## Sr<sub>2</sub>CoAl<sub>2</sub>O<sub>6</sub> (C2/m)
r2SCAN meta-GGA results
calculated band gap: 1.36 eV

## PbSn4S5 (C2/m), on the lattice of PbSn4Se5
GAM results
calculated smallest direct gap: 0.296 eV

## alpha-N (Pa-3), started as P213
HSE06+D3 results
density: 1.091 g/cm³
mean distance to the nearest neighbour: 1.102 Å
shortest distance from N to another atom: 1.102 Å
observed: density = 1.026 g/cm³ (solid, solid, low temperature)

## ZnMoH<sub>6</sub> (R-3m)
DFT (PBEsol) results
volume: 6.1 Å³/atom